## Ag2O (P42/mnm)
DFT-r2SCAN results
E_f: -0.04 eV per atom
experiment: Ag2O (cubic, Pn-3m): formation enthalpy = -31 kJ/mol, or -0.107 eV/atom (298 K)

## Zr5AlSn3 (P63/mcm)
PBEsol, quasi-harmonic to first order results
PBEsol coefficient of linear thermal expansion (CLTE) at room temperature, averaged over the three axes: 8.8 ×10⁻⁶ K⁻¹
PBEsol mean coefficient of linear thermal expansion (CLTE) between 300 and 1000 K: 9.2 ×10⁻⁶ K⁻¹
average Grüneisen parameter at room temperature (PBEsol): 1.58
isochoric thermal pressure coefficient at room temperature calculated with the PBEsol functional: 3.01 MPa/K

## Rb2SiF6 (Fm-3m)
HSE06, on the structure from r²SCAN+rVV10, of the electrons alone, at long wavelengths results
index of refraction calculated with HSE06: 1.376
birefringence Δn calculated with HSE06: 0.000
experiment: refractive index = 1.3534 (at 589 nm)

## Sr2Ir3Pt (R-3m)
DFT-r2SCAN results
max. atomic moment: 0.25 μ_B
μ_0M_s: 0.07 T
magnitude of the spin polarisation of the Fermi-level density of states: 7 %
FM stabilisation energy against the most favourable competing order: 5 meV per magnetic atom